Simulation summary

According to HISS, interstitial Mo in monoclinic HfO2 (P21/c) (net spin 2 μB at charge +2 and 1 μB at charge +1, in a metastable form at charge +1) (remark: the host also self-traps holes; such values missed their lab check) has a vertical emission energy if radiative (hole capture at charge +1) of 3.36 eV and a vertical photoionization energy (hole release from charge +2) of 5.25 eV.